formula	space group	case	theory	remark	result
Ti3NbAl8	No. 8	-	HSE06	-	mean density of states in a window of roughly ±0.4 eV centred on E_F 0.297 states/eV per atom
Au9Li2Cu	No. 65	-	r²SCAN+rVV10	-	mean density of states in a window of roughly ±0.4 eV centred on E_F 0.258 states/eV per atom
YLu2Sc3Pd6	No. 71	uniaxially strained by +0.5% along [001]	HISS	-	mean density of states in a window of roughly ±0.4 eV centred on E_F 0.475 states/eV per atom
MnFe11Ag4Pd2Ni2	I4mm	-	BEEF-vdW	-	mean density of states in a window of roughly ±0.4 eV centred on E_F 0.949 states/eV per atom; spin polarization P close to the Fermi level -47.34 %; maximum local spin moment 3.269 Bohr magnetons
Zr2NbMoS8	No. 44	-	rVV10	-	mean density of states in a window of roughly ±0.4 eV centred on E_F 0.351 states/eV per atom
Ti4CoNi3	P-1	P-1 order with 38% unlike pairs	r2SCAN	-	mean density of states in a window of roughly ±0.4 eV centred on E_F 0.717 states/eV per atom; energy difference ΔE with respect to the Cm arrangement having 50% dissimilar-atom pairs -2.562 meV atom⁻¹
SrCoPdO6	No. 162	uniaxially strained by -2% along [0001]	optPBE-vdW	doubtful: a missing or small moment may come from starting with too little spin, or none	mean density of states in a window of roughly ±0.4 eV centred on E_F 0.697 states/eV per atom; spin polarization P close to the Fermi level -19.46 %
Mo3VS2Se6	No. 6	(001) plane strained biaxially by +2.4%, remaining dimensions unchanged	rev-vdW-DF2	-	mean density of states in a window of roughly ±0.4 eV centred on E_F 0.338 states/eV per atom; strain energy 14.37 meV atom⁻¹; mean in-plane normal stress in the tension-positive convention 4.754 GPa